Computed values

Q: What does HSE06 on r²SCAN geometries give for Cu interstitial at the (0001) I2 stacking fault in zinc oxide [P6_3mc] (q = +1) (remark: not checked against measurements)?
A: The minimum segregation energy over sites in the planar fault, for the side of the polar fault on which the defect has the lower energy, negative if bound to the fault is -0.221 eV.

Task: estimate the DFT-r2SCAN result for a Ga atom (neighbours O at 1.85, 1.85 and 1.86 Å; nearest metal Zn at 3.06 Å; 1.83 Å from the defect) with the most spin in its sphere at an O vacancy (charge +1; the missing O was bonded to 1 In, 2 Ga and 1 Zn; nearest metals Ga at 1.8 Å, In at 2.4 Å, Ga at 2.4 Å, Zn at 2.4 Å and Ga at 3.5 Å) in amorphous In-Ga-Zn oxide (In:Ga:Zn = 1:2:1) (remark: a learned potential made the glass; this form is never the stable one in HSE06).
Answer: s-orbital spin population in the atom's PAW sphere 0.107 electrons, p-orbital spin population in the atom's PAW sphere 0.109 electrons and local d spin magnetization in the PAW sphere 0.006 electrons

Q: What does CCSD(T)//ωB97X-D3(BJ) give for gaseous ZnMe(OSiH3) (name: methyl(siloxo)zinc) (remark: not checked against measurements)?
A: The vertical ionization energy is 10.57 eV, the adiabatic ionization potential is 10.02 eV, the electron affinity E(optimized neutral) − E(optimized anion) is 0.06 eV and the anion vertical detachment energy is 1.11 eV.

Q: What does r²SCAN+rVV10 give for initially bare Si0.5Ge0.5(100), with buckled dimers (p(2×2)), after adsorbing 0.8 HF per nm² (1.23 nm² cell) (remark: from a provisional projection; one random arrangement of the alloy)?
A: The average ICOHP of the H-Ge bonds for added H coordinated to 1 Ge is -6.06 eV and the mean BO(H–Ge) by ICOBI, added H bonded to 1 Ge is 0.93.

Q: What does LAK + Boltzmann transport with a constant mean free path give for lutetium tetraboride [P4/mbm] (crystal structure from r2SCAN) (remark: not checked against measurements)?
A: The transverse orbital magnetoresistance ratio averaged over three axes for field times mean free path of 100 T nm is 3.4 %, the transverse orbital magnetoresistance ratio averaged over three axes for field times mean free path of 1000 T nm is 97 %, the orbital Δρ/ρ (B ∥ I, three-axis average, Bℓ = 100 T nm) is 1.6 % and the orbital Δρ/ρ (B ∥ I, three-axis average, Bℓ = 1000 T nm) is 25 %.

Task: estimate the r²SCAN+rVV10 result for the point defect B_O in alpha-tin monoxide [P4/nmm] (remark: this charge state isn't settled).
Answer: d_min(B–O), q = +2 1.32 angstrom, off-center displacement of B (charge state +2) 0.70 angstrom, d_min(B–Sn), q = -1 2.21 angstrom and off-center displacement of B (charge state -1) 0.09 angstrom

Task: estimate the HSE06-D3//r²SCAN+rVV10 result for CO2 adsorbed on hydroxylated α-Al2O3(0001), with 15.3 bridging OH per nm² (coverage 0.73 per nm², intact) (remark: not checked against measurements).
Answer: adsorption energy (negative if bound) -0.39 eV

Q: What does ωB97M-V//ωB97X-D3(BJ) give for the gas-phase dissociation SnMe3I⁻ → SnMe3 + I⁻ (remark: not checked against measurements)?
A: The energy change on dissociation at 0 K is 0.60 eV.

Task: estimate the BEEF-vdW on rev-vdW-DF2 geometries result for an ordered monolayer of the phosphonic acid C12H27O3P (R-PO(OH)2 → RPO3* + H2, R = dodecyl) on bare Cu(111) substrate (packing density 4.55 molecules/nm², 1 per supercell) (remark: this kind of calculation missed its lab check; such changes were mostly too negative).
Answer: overlayer-induced change in work function ΔW -0.93 eV

Q: What does DD-PBE0 give for interstitial O in amorphous In-Ga-O with an In/Ga atomic ratio of 1/2 (site geometry at q = 0: peroxide, O(1)–Ga 1.91, 1.94 Å, O(2)–Ga 1.99, 2.03 Å, E_F = E_C, ½O2 reference) (remark: a learned potential made the glass; not checked against measurements, and a related check on crystals missed; one site in one model)?
A: The energy required to form the defect in charge state 0 is 1.05 eV and the energy required to form the defect in charge state -2 is -1.82 eV.

Task: estimate the RPBE//rev-vdW-DF2 result for the reaction HCHO* → CH2* + O* on Ir(211).
Answer: E_TS − E_IS, with the adsorbed reactant as initial state 0.91 eV and E_TS relative to the gas-phase reactant -0.29 eV

Task: estimate the LAK on r²SCAN geometries result for an In atom (neighbours O at 2.00, 2.12, 2.13 and 2.18 Å; H at 1.93 Å; nearest metal Ga at 3.08 Å; 1.93 Å from the defect) at an O vacancy holding one H (charge 0; as H on metal; the missing O was bonded to 2 In and 1 Zn; nearest metals In at 1.8 Å, In at 2.0 Å, In at 2.6 Å, Ga at 3.2 Å and Ga at 3.3 Å) in amorphous phase of InGaZnO4 (270 K/ps quench) (remark: not checked against measurements; a learned potential made the glass; the isotropic part lacks core polarization; this form is never the stable one in HSE06).
Answer: isotropic hyperfine parameter a for In-115 131 MHz, smallest-magnitude eigenvalue of the In-115 hyperfine matrix 122 MHz, ¹¹⁵In hyperfine interaction along the principal axis of second-strongest coupling 123 MHz and ¹¹⁵In hyperfine coupling tensor principal component (largest in magnitude) 147 MHz

Q: What does r²SCAN+rVV10 give for polar orthorhombic (Pca21) HfO2 with Ti on 6.25% of the cation sites ((111) film at +2% biaxial strain, one quasi-random Hf30Ti2O64 cell, single domain, axis 1 the long one and 3 along the polarization as counted from fluorite) (remark: not checked against measurements)?
A: The stiffness tensor element c11 is 251 GPa, the stiffness tensor element c22 is 377 GPa, the stiffness tensor element c33 is 380 GPa, the stiffness tensor element c23 is 107 GPa, the stiffness tensor element c13 is 53 GPa and the stiffness tensor element c12 is 80 GPa.

Task: estimate the PBEsol ΔSCF on r²SCAN+rVV10 geometries result for a surface Al atom (bonded to 6 Ru and 3 Al, and to Zn of the adsorbate; 0.1 Å below the adsorbate-free surface's top heavy atom; one of 2 alike) beside intact adsorbed ZnEt2 on clean (110)-oriented RuAl surface (surface coverage 1.00 nm⁻²) (remark: its lab check passed, but had no case like this; its calibration, in a metal, may not carry over; at best metastable, as a reacted form is lower).
Answer: Al 2p3/2 core-level binding energy relative to E_F (calibrated against one experimental peak) 71.68 eV

Q: What does r²SCAN ΔSCF on r²SCAN+rVV10 geometries give for an N atom (in C8H24N4Ta; bonded to 2 C and Ta) of reacted Ta(NMe2)5 (split into C8H24N4Ta (on W) and C2H6N (on W)) on bare W(110) (coverage 0.88 per nm²) (remark: not checked against measurements; other products may be lower; the hole is probably overscreened in this small cell; a charge-transfer final state, so the main line may lie higher)?
A: The N 1s core-level shift with respect to the mean of the nonequivalent N sites bound to 2 C and Ta in gaseous PDMAT after adding the adsorbate-free surface's work function is 0.10 eV and the final-state (screening) part of the N 1s shift (relative to N bonded to 2 C and Ta in gaseous Ta(NMe2)5, the mean over its unlike such atoms, after adding the adsorbate-free surface's work function) is -1.63 eV.

Task: estimate the PBE0-D3(BJ) on r²SCAN+rVV10 geometries result for the reaction Hf-O + NH3 → Hf-NH2 + H-O of one molecule with one Hf-O bond in non-crystalline HfSiO4 (attack on the Hf of an HfO6 unit at one 1.93 Å bond chosen for a low saddle point, leaving O shared by 2 Hf with a bridging angle of 144°) (remark: the same calculation in r2SCAN+rVV10 missed its lab check on reaction energies; a learned potential made the glass; other bonds change too; the search is unsure in glasses with a metal; the attacked bond doesn't fully break).
Answer: net reaction energy E_rxn (reference: molecule in vacuum and empty glass matrix, negative values favorable) -0.92 eV